Bi₃Al₂Ga (Pmn2₁, no. 31) / PBEsol / formation energy from the elements 0.09 eV atom⁻¹
Ta₃S₂ (I4/mmm, no. 139) / HSE06 (remark: doubtful: it includes the strain energy of another functional's geometry) / formation energy from the elements -0.73 eV atom⁻¹
AlCu (Pm3̄m, no. 221) / HSE06 (remark: without LO-TO splitting) / highest-frequency Γ mode without LO–TO splitting 242 1/cm
LaY3Ag4Te8 (P1) / PBEsol / formation energy from the elements -0.91 eV atom⁻¹
WTiHfN₃ (I4mm, no. 107) / r2SCAN (remark: doubtful) / electronic density of states near the Fermi level (within about 0.2 eV) 0.302 states/eV per atom
PtRuO₄ (Cmmm, no. 65), (001) plane strained biaxially by -2.4% / AM05 / cell volume per atom 10.3 Å^3/atom
Au₂BaP₄ (Immm, no. 71), with the lattice vectors of BaNi₂P₄ / r2SCAN / mean nearest-neighbour distance 2.305 Å / mean distance d_avg of the 4 nearest atoms from the Au site 2.302 Å
SrCF (C2/m, no. 12) / r2SCAN / cell parameter a 7.197 Å / cell parameter along the b axis 4.097 Å / unit cell dimension c 7.235 Å / ρ_calc 3.711 g/cm³ / mean nearest-neighbour distance 2.076 Å / conventional-cell β 95.52 deg